1. ordered Hf₁.₅Ti₀.₅NbN₃ (C2/m), -3% uniaxial strain along [001]: PBE mean density of states in a window of roughly ±0.4 eV centred on EF 0.365 states/eV per atom, energy relative to the unstrained structure 11.71 meV per atom, applied uniaxial stress (σ > 0 for tension) -11.32 GPa